{"compound": "Lu3NiPd2Pb3", "space_group": "P-6", "method": "HSE", "DOS within ~0.4 eV of E_F [states/eV per atom]": 0.332, "mixing enthalpy with respect to P6̄2m LuNiPb and P6̄2m LuPdPb [meV atom⁻¹]": 16.92}
{"compound": "monoclinic CdPb₆S₈Sn", "space_group": "P2/m, no. 10", "system": "neutral sulfur vacancy (next to 5 Pb and 1 Sn), 32 atoms per supercell, pure elements as reference", "method": "rev-vdW-DF2", "remark": "doubtful: it includes the strain energy of another functional's geometry", "defect formation energy [eV]": 2.48}
{"compound": "Hf2Pd9Sn", "space_group": "P4/mmm", "system": "neutral Hf vacancy, 24-atom cell, from the pure elements", "method": "r²SCAN+SOC", "remark": "doubtful: it includes the strain energy of another functional's geometry", "defect formation energy [eV]": 4.85}
{"compound": "Sr2Au6AgZn", "space_group": "C2/m", "system": "neutral Au vacancy (site 2 of 2), 30-atom cell", "method": "TASK", "DOS within ~0.4 eV of E_F [states/eV per atom]": 0.318}
{"compound": "tetragonal As₄Co₃CuLa₂", "space_group": "P4̄m2, no. 115", "system": "aluminum atom occupying an arsenic lattice site (site 2 of 3), 12.5% Al-doped", "method": "r²SCAN", "lattice parameter a [angstrom]": 4.192, "cell parameter along the c axis [angstrom]": 9.760, "doped-site bond distance d_avg, averaged over the 4 nearest neighbours [angstrom]": 2.408, "lattice volume change on a per-atom basis [%]": -0.246}
{"compound": "tetragonal Ag₇Ba₂Mg", "space_group": "P4̄m2, no. 115", "system": "gold atom occupying a magnesium lattice site, on 1 of 4 sublattice sites", "method": "PET-OMat-S (machine-learned potential)", "substitutional energy [eV]": -0.14}
{"compound": "orthorhombic Ag₄Cu₃Pt₂", "space_group": "Fmm2, no. 42", "method": "MACE-MPA-0 (machine-learned potential)", "shear modulus (VRH average) [GPa]": 36.60, "isotropic Young's modulus in the Voigt–Reuss–Hill (VRH) scheme [GPa]": 99.25, "highest Gamma-point phonon wavenumber of the calculated cell [cm^-1]": 172.2, "mixing enthalpy with respect to I4/mmm Pt₅Ag₄ and I4/mmm Cu₅Ag₄ [meV atom⁻¹]": -48.41, "ν (Hill average)": 0.356, "longitudinal wave velocity of the polycrystalline aggregate [km/s]": 3.692}
{"compound": "tetragonal BrClRbTl", "space_group": "P4/mmm, no. 123", "method": "HSE", "computed widest gap in the density of states around E_F [eV]": 3.714, "computed energy gap between occupied and unoccupied states [eV]": 3.714}
{"compound": "Cu2Sb-type manganese aluminum germanide", "space_group": "P4/nmm, no. 129", "system": "lead atom occupying a germanium lattice site, on 1 of 8 sublattice sites", "method": "r²SCAN+rVV10", "DOS within ~0.4 eV of E_F [states/eV per atom]": 0.371, "DOS spin polarization near E_F [%]": 23.66, "M_tot per cell [μB]": 19.3, "maximum site-projected spin moment [μB]": 2.808}
{"compound": "trigonal MoSe₃TeTi", "space_group": "P3m1, no. 156", "system": "neutral tellurium-on-titanium antisite defect, 24-atom supercell", "method": "r²SCAN+D3(BJ)", "mean radial displacement of the defect's first coordination shell (positive outward) [angstrom]": 0.172, "maximum host-atom displacement [angstrom]": 0.204}
{"compound": "tetragonal Ag₅ScY₄", "space_group": "P4/mmm, no. 123", "method": "r²SCAN+rVV10", "E_form [eV per atom]": -0.33}
{"compound": "monoclinic AsLa₈P₃Se₄", "space_group": "C2, no. 5", "method": "GGA-PBEsol", "E_form [eV per atom]": -1.86}